| Compound | Case | Functional | Ge-C bond length of the newly formed bond in the product [Å] | H-Si bond length of the newly formed bond in the product [Å] |
|---|---|---|---|---|
| otherwise H-terminated 4H-SiC(0001) with bilayer steps | reaction GeH4(g) → GeH3* + H* (dissociative adsorption; GeH3 goes to the C atom and H to the Si atom) at an atom of a step's edge and a top atom bonded to it (bare C and bare Si), 2.62 nm² slab cell | r2SCAN+rVV10 | 2.02 | 1.49 |